When 4H-Cu is calculated with RPA@r2SCAN, the energy relative to the fcc structure is -13.93 meV/atom.
When In2LaNiSi (space group Imm2) is calculated with DFT (LDA) (remark: doubtful: it includes the strain energy of another functional's geometry), the formation energy is -0.4 eV per atom.
When AlAs2Ga2InN2 (space group Cm) is calculated with DFT (PBEsol), the formation energy is -0.3 eV per atom.
We ran DFT (r2SCAN) on Ga4HfPt2Zr (space group Amm2) (under 4 GPa) and found that its lowest optical phonon at the zone centre (negative if imaginary) is 80.72 cm⁻¹.
We ran rMGGAC on AlNbO4 (space group C2/c) (remark: doubtful) and found that its mean electron effective mass is 1.89 electron masses.
We ran hybrid DFT (HSE06) on PtCuAl (space group Imm2) and found that its calculated band gap is 0.0 eV.
We ran RPA@PBEsol on ScCdNi4 (space group F-43m) (remark: doubtful: it includes the strain energy of another functional's geometry) and found that its formation energy is -0.4 eV per atom.
We ran MACE-MPA-0 (machine-learned potential) on Ba2N4TiZr (space group P4mm) and found that its elastic constant C44 is 32.94 GPa, its Poisson's ratio (Hill average) is 0.326, its longitudinal speed of sound in a polycrystal is 5.191 km/s, its transverse speed of sound in a polycrystal is 2.637 km/s and its elastic Debye temperature is 338.2 K.
When O3Y2 (space group R-3c) is calculated with HSE06+BSE, the binding energy of the lowest direct exciton is 0.546 eV, the energy of the lowest bright exciton is 5.636 eV and the refractive index at 589 nm with excitons is 2.057. When O3Y2 (Ia-3) is measured, the refractive index is 1.92 (mean index).
When hexagonal FeTe (space group P63/mmc) is calculated with CHGNet 0.3.0 (machine-learned potential), the lowest optical phonon at the zone centre (negative if imaginary) is -89.89 cm⁻¹.
We ran HSE06+BSE on BN (space group F-43m) (ε_[111] = +3.6%, uniaxial) and found that its refractive index at 589 nm with excitons is 2.253. Experiment gives unstrained BN (zinc blende, F-43m) a refractive index of 2.1 (300 K, infrared).
When MgScSe2 (space group P4/mmm) is calculated with MS1, the calculated band gap is 0.0 eV.